Compound  System  Functional  Remark  Result
bare Cu(111)  O atom (bonded to H and C) of intact adsorbed EtCOOH, coverage 1.14 per nm²  PBEsol ΔSCF on r2SCAN+rVV10 geometries  not checked against measurements  core-level O 1s binding-energy shift (relative to O bonded to H and C in gaseous EtCOOH, after adding the adsorbate-free surface's work function) -1.64 eV
clean m-ZrO2(-111)  O atom (bonded to Mo, and to Zr of the surface) of intact adsorbed MoO2Cl2, 0.75 nm⁻² coverage  HSE06 ΔSCF on r2SCAN+rVV10 geometries  not checked against measurements; at best metastable, as a reacted form is lower  EB(O 1s) − EB(O 1s, O bonded to Mo in MoO2Cl2 gas) -2.64 eV